First-principles data

An In atom (bonded to 3 C, and to O of the surface) of intact adsorbed InEt3 on hydroxylated alpha-phase Al2O3 (0001) with 15.3 × 10¹⁴ bridging OH groups per cm² (at a coverage of 0.73/nm²) was studied in r2SCAN+rVV10, where its shortest bond length In-C equals 2.21 Å, its longest bond length In-C equals 2.22 Å, its bond length In-O (to the surface) equals 2.34 Å and its height above the adsorbate-free surface's top heavy atom equals 2.4 Å.